Formula, System, Method, Energy of the highest occupied state referenced to the atom-side vacuum level [eV], E_LUMO vs. vacuum level on the side with the atom [eV]
one Hf atom on a free-standing octahedral (1T) HfSe2 monolayer missing one Se atom from its upper face, "where it lands from above, in a periodic sheet of 47 atoms", HSE06+rVV10 on r2SCAN+rVV10 geometries, -5.01, -4.41